| Compound | Symmetry | System | Theory | Ionisation energy [eV] |
|---|---|---|---|---|
| AlAs₃GaIn | No. 44 | (010) face, thickness t = 8.2 Å | LDA | 5.08 |
| InGaPSb | P3m1 | (11-20) surface, 8.4 Å film | LDA | 4.93 |
| CdPb3O4 | P4mm | sheet, 1 layer | LDA | 4.33 |
| GaSe | - | freestanding sheet | PBEsol | 5.88 |